DFT results

the magnesium yttrium copper phosphide MgYCuP$_{2}$ (space group P3m1, trigonal) was studied in mBJ, where its m$_{h}$* (harmonic average over directions) equals 0.340 m_e.

Within OFR2, the Rh-Li-Zn-Ga compound RhLiZnGa (space group Pm, monoclinic) (1:1 superlattice) is found to have a mean density of states in a window of roughly ±0.4 eV centred on E$_{F}$ of 0.297 states/eV per atom.

KBrF (space group I4/mmm, tetragonal) was studied in TM (remark: doubtful: it includes the strain energy of another functional's geometry), where its E$_{f}$ equals -1.95 eV per atom.

Y2SiGe (space group Amm2) (1 + 1 superlattice) was studied in DFT-LDA, where its calculated E$_{g}$ equals 0.00 eV.

Within PBEsol+D3(BJ), a sheet of GaSe (two layers, turned 180°, Se over a deeper Se) is found to have a calculated lowest direct band-gap energy E$_{dir}$ of 1.412 eV.

Within r²SCAN, HgCu2SbS4 (space group I-42m) is found to have a reflectance at 589 nm of 33.01 %, a refractive index at 589 nm of 3.253, a k at 589 nm of 1.155, a refractive index at 193 nm of 2.107 and a k at 193 nm of 1.802.

Nb5RuSi2 (space group P-4m2) was studied in GGA-PBEsol, where its mean density of states in a window of roughly ±0.4 eV centred on E$_{F}$ equals 0.527 states/eV per atom, its isotropic shear modulus μ (Hill approximation) equals 112.3 GPa, its Young's modulus (Voigt–Reuss–Hill average) equals 286.9 GPa, its C11 equals 376.0 GPa, its C12 equals 124.9 GPa and its C13 equals 124.5 GPa.

the lanthanum gadolinium tantalum oxide LaGdTa$_{2}$O$_{8}$ (space group P-1, triclinic) (2:2 superlattice) was studied in r²SCAN (remark: doubtful: it includes the strain energy of another functional's geometry), where its E$_{f}$ equals -3.55 eV per atom.

MgZn$_{3}$Hg$_{2}$Te$_{2}$Se$_{4}$ (space group Cm, monoclinic) was studied in HSE, where its calculated E$_{g}$ equals 1.18 eV.

Within rMS-RPBEl, the gold indium bismuth antimonide Au$_{4}$In$_{4}$BiSb (space group P-3m1, trigonal) (2:2 superlattice) is found to have a mean density of states in a window of roughly ±0.4 eV centred on E$_{F}$ of 0.425 states/eV per atom.

La$_{4}$GePTe$_{2}$ (space group Cmmm, orthorhombic) was studied in MS-B86bl (remark: doubtful: it includes the strain energy of another functional's geometry), where its E$_{f}$ equals -1.43 eV per atom.

the Mo-Co-Cu-Ni compound Mo$_{4}$Co$_{2}$CuNi (space group Pmm2, orthorhombic) (1:1 superlattice) was studied in r2SCAN+rVV10, where its calculated E$_{g}$ equals 0.00 eV.

the Hf-Ru-Rh compound Hf$_{2}$RuRh (space group P4/mmm, tetragonal) (2:2 superlattice) was studied in GGA-PBEsol, where its mean density of states in a window of roughly ±0.4 eV centred on E$_{F}$ equals 0.683 states/eV per atom.

Within rSCAN, the tungsten arsenide WAs (space group Pnma, orthorhombic) (remark: doubtful: it includes the strain energy of another functional's geometry) is found to have an E$_{f}$ of 0.01 eV per atom.

Within PET-OMAD-S+D3(BJ) (machine-learned potential), ZrSeHBr (space group R3m, rhombohedral) is found to have a volume per atom of 17.5 Å³/atom.

the Mo-Fe-Co-Ir compound Mo$_{2}$FeCoIr$_{4}$ (space group Pmmm, orthorhombic) (2:2 superlattice) was studied in r²SCAN, where its mean density of states in a window of roughly ±0.4 eV centred on E$_{F}$ equals 0.808 states/eV per atom.